compound; symmetry; functional; result
Mg2FeSbO6; R3; r²SCAN+U; "electron density of states mass 5.9 m_e; effective density of conduction states at 300 K 3.6e+20 per cm³; distance to the next conduction band of its spin 0.09 eV; hole mass 5.6 m_e; hole density of states mass 7.6 m_e; effective density of valence states at 300 K 5.2e+20 per cm³"
AgScSnS4; Imma, orthorhombic; DFT (r2SCAN); "bulk over shear modulus 2.92; longitudinal sound speed 4.94 km/s; transverse sound speed 2.39 km/s; mean sound speed 2.69 km/s; Debye temperature 285 K; minimum lattice thermal conductivity 0.68 W/(m K)"